First-principles data

| Compound | Space group | Case | Method | Remark | Eigenvalue of A(³¹P) closest to zero [MHz] | Middle principal phosphorus-31 HFC value by magnitude [MHz] | Strongest principal phosphorus-31 hyperfine coupling [MHz] |
|---|---|---|---|---|---|---|---|
| zinc-blende InP | - | substitutional Pt on the In site, charge +1, spin 1, about Cs symmetry, nucleus: P with 1 Pt at 2.36 Å and 3 In at 2.60 to 2.61 Å, 2.36 Å from the atom with the most spin | HSE06 | the ground state is unsure; the isotropic part lacks core polarization | 100 | 119 | 212 |
| zinc-blende GaP | F-43m | Cd on Ga's site next to Cd on Ga's site, charge -1, spin 1/2, about C2v symmetry, nucleus: P with 4 Ga at 2.35 to 2.36 Å, 6.61 Å from the atom with the most spin, mean of 4 alike | HSE06 | the isotropic part lacks core polarization | 1.65 | 1.71 | 17.5 |